First-principles data

hexagonal MoSeTe (P6̄m2, No. 187), +1.5% biaxial strain in the (0001) plane; LDA; hole effective mass (harmonic mean over directions) 0.908 m_0
tetragonal ordered InP₀.₅Sb₀.₅ (P4̄m2, No. 115); PET-MAD-S 1.6 (machine-learned potential); volume per atom 30.1 Å^3/atom
CuZnS2 (P-4m2); LDA; DOS within ~0.2 eV of EF 0.595 states/eV per atom; average Fermi velocity 3.721 10⁵ m/s
tetragonal Li₂PbSbBi (P4mm, No. 99); PET-OMAD-S (machine-learned potential); volume per atom 27.6 Å^3/atom
orthorhombic Lu₃Ho₂Ni₂In₄ (Pbam, No. 55); PBE; ΔHf -0.53 eV per atom
orthorhombic RuCoPtSi₆ (Imm2, No. 44); PBE; volume per atom 14.5 Å^3/atom
ZrSnSe₂Te₂, two-dimensional crystal; WC (remark: doubtful); E_vac − EF 5.10 eV
CdHF (F-43m); PBEsol; static dielectric constant κ 20.6
rhombohedral SrNi₂Bi₂O₈ (R3̄, No. 148); r2SCAN; net magnetic moment μ 0.00 μB/atom
WReS4 (P-6m2), at 6 GPa; rev-vdW-DF2; DOS within ~0.2 eV of EF 0.512 states/eV per atom
trigonal SiC₃O₈ (P3m1, No. 156); revPBE; hole effective mass (harmonic mean over directions) 1.478 m_0
WZrSe3Te (P3m1); rev-vdW-DF2; ΔHf -0.72 eV per atom